Q: What does r²SCAN give for orthorhombic O5RuSr2 (space group Pnma)?
A: The conduction-band effective mass is 13.00 m_e.

Q: What does r²SCAN give for CoNi14Pd (space group Amm2)?
A: The plasma frequency ω_p is 5.80 eV, the root-mean-square Fermi velocity is 3.50 ×10⁵ m/s, the product of resistivity and mean free path is 7.60 ×10⁻¹⁶ Ω m², the minimum plasma frequency is 5.46 eV, the max. plasma freq. is 6.01 eV and the product of bulk resistivity and mean free path (ρ_0λ) along the optimal axis is 6.98 ×10⁻¹⁶ Ω m².

Task: estimate the r²SCAN result for tetragonal CuNbSi (space group I4/mmm).
Answer: electronic density of states at the Fermi level N(E_F) 0.20 per eV per atom

Q: What does r2SCAN with spin–orbit coupling give for monoclinic GaNaP (space group C2/m)?
A: The spin-splitting energy ΔE (VB) is 0.00 meV, the valence-band spin-splitting constant is 0.00 eV Å, the SOC-induced conduction-band spin splitting is 0.00 meV and the SOC-induced spin-splitting parameter α (conduction band) is 0.00 eV Å.

Task: estimate the r²SCAN result for rhombohedral La6O12Pt (space group R-3).
Answer: average La Bader charge 2.13 e, average Pt Bader charge 1.96 e and average O Bader charge -1.23 e

Task: estimate the HSE06 result for tetragonal BiBr6Cs2Ga (space group I4/m).
Answer: calculated minimum direct band gap 1.04 eV and calculated energy gap including spin-orbit interaction 0.00 eV

Q: What does r2SCAN+rVV10 give for rhombohedral BaO6Rb2Se2 (space group R-3m)?
A: The average QTAIM atomic volume of Rb is 27.0 Å³, the average QTAIM atomic volume of Ba is 24.2 Å³, the average QTAIM atomic volume of Se is 19.4 Å³ and the average QTAIM atomic volume of O is 18.6 Å³.

Task: estimate the r²SCAN result for orthorhombic Al8Ga2Pd3 (space group Cmmm).
Answer: formation energy per atom -0.40 eV atom⁻¹

Task: estimate the r²SCAN result for triclinic Au3FePd2 (space group P-1) (remark: metallic, and in good metals electrons carry most of the heat).
Answer: B/G ratio 4.18, compressional wave velocity 3.80 km/s, S-wave velocity V_S 1.62 km/s, mean acoustic wave velocity 1.83 km/s, θ_D 217 K and κ_min 0.62 W/m·K

Task: estimate the r2SCAN+rVV10 result for KAmSe4 (space group P4/nbm).
Answer: average QTAIM atomic volume of K 21.4 Å³, average QTAIM atomic volume of Am 20.6 Å³ and average QTAIM atomic volume of Se 30.2 Å³

Q: What does r2SCAN+rVV10 give for trigonal Sb2Se5Sn2 (space group P-3m1)?
A: The principal component of the electric field gradient at the tin site is -0.35 ×10²¹ V/m², the electric field gradient asymmetry η at the tin nucleus is 0.00, the principal component of the electric field gradient at the antimony site is -2.63 ×10²¹ V/m², the electric field gradient asymmetry η at the antimony nucleus is 0.00, the absolute value of the nuclear quadrupole coupling constant of antimony is 34.5 MHz and the highest ν_NQR(Sb) is 10.4 MHz.

Task: estimate the r²SCAN result for monoclinic Au2BaLa (space group P21/m).
Answer: wavelength of the reflectance dip 420 nm and reflectivity at the dip 29 %